Ti_Si defect near the polar-face SiO₂/4H-SiC interface, 4H-SiC(0001̄)/SiO₂, C face, interface 2, 1.3 Å inside the SiC, site coordination 4 C
functional: HISS
remark: one site in one model; includes a wider rearrangement of the stack; its depth differs with its charge
effective correlation energy U for defect charge q = -1: -0.10 eV